First-principles data

According to HSE06 hybrid DFT, a substitutional fluorine impurity at the oxygen site in monoclinic hafnium oxide (on the O site with 3 Hf neighbours at a mean 2.08 Å, net spin 1 μB at charge 0 and 0 μB at charge -1) (remark: from an extrapolated curve; such barriers missed their lab check, and real ones can be far lower) has a Marcus barrier height for electron trapping at the defect with charge 0 of 0.14 eV.

According to LAK on r²SCAN geometries, rhombohedral (R3m) InGaZnO4 in which 4% of the Ga is replaced by Ti ([Ti] = 4.9×10²⁰ cm⁻³) (crystal with Ga and Zn in separate layers, periodic array of neutral dopants, at the undoped r2SCAN lattice, no spin-orbit coupling) (remark: not checked against measurements) has a n/ND of 1.

According to RPBE//r²SCAN+rVV10, the reaction Hf* + 4 F* + 2 CF3COOH(g) → Hf vacancy + HfF2(CF3COO)2(g) + 2 HF(g) at a top Hf atom (originally bonded to 6 F) on HfF4(100) (1.52 nm² cell) (remark: r2SCAN+rVV10 missed its lab check on which materials etch) has a net reaction energy per atom removed of 1.65 eV.

At the HSE06 on r²SCAN geometries level, an O atom (of a hydroxyl; neighbours Zn at 1.98 Å (which has 4 O), In at 2.32 Å (6 O), In at 2.37 Å (7 O); H at 0.990 Å; 0.99 Å from the defect) at interstitial H (charge -1; as a hydroxyl; nearest metals In at 2.6 Å, Zn at 2.6 Å, Ga at 2.7 Å, In at 2.7 Å and In at 2.7 Å) in non-crystalline InGaZnO4 (remark: such values missed their lab check; a learned potential made the glass; metals trap two of the electrons, and in HSE06 such forms are almost never as stable as charge +1) shows a ¹⁷O QCC (C_Q) of -4.65 MHz and a ηQ of 0.68.

At the transition-state theory on optB88-vdW//r²SCAN+rVV10 level, the reaction HfCl4 → HfCl3* + Cl* at a full inhibitor layer of 1-hexene (bound by BuCHCH2 → C6H11* + ½ H2; 3.4 per nm²), less one molecule per cell, on clean W(110) surface (1.48 nm² cell, gas at 10 Pa) (remark: not checked against measurements; from a constrained structure, not a true saddle; the inhibitors move aside, over an unknown barrier; the top may be a constrained point on the way into the layer; with estimated vibrations) shows an activation energy for reaction out of the adsorbed state from the Arrhenius equation at 250 °C of 0.27 eV, a lg(k/s⁻¹) for the reaction starting from the adsorbed state, 250 °C of 9.6, a log10(k_rev/s⁻¹) at 250 °C of 4.5 and a base-10 logarithm of the per-site forward rate in s⁻¹ at 250 °C, assuming no reverse reaction of 3.4.

According to rev-vdW-DF2, the surface reaction WF* + H* → W* + HF* on the Si-terminated tetragonal WSi2(112) surface (remark: this method missed its lab check; a much lower path may exist) has a reaction barrier referenced to the separately adsorbed reactants of 3.15 eV.

At the r²SCAN+rVV10 level, La+Nb co-substituted ZrO2 with the tetragonal P42/nmc structure (cation-site fractions: 3.12% La, 3.12% Nb) (stress-free, one quasi-random Zr30LaNbO64 cell) (remark: this method missed its lab check) shows a ΔE relative to the polar Pca2_1 phase of 19.0 meV per formula unit.

At the ωB97M-V//r²SCAN+rVV10 level, C2H4 on the 2×1 reconstructed Si(100) surface terminated by one H per dimer atom (coverage 0.85 per nm², intact) (remark: not checked against measurements; at best metastable, as a reacted form is lower in r2SCAN+rVV10) shows an E_ads (negative for stable adsorption) of -0.19 eV.